DFT-LDA predicts that orthorhombic intermetallic Hf2Nb3Mo (#65) (remark: doubtful: it includes the strain energy of another functional's geometry) has an alloy formation enthalpy from the Cmmm parent compounds Hf5Mo and Nb5Mo of 44.10 meV atom⁻¹.